DFT results

rhombohedral ordered PdSe0.75S1.25 in R3; DFT-r2SCAN (remark: doubtful: it includes the strain energy of another functional's geometry); E_form -0.27 eV/atom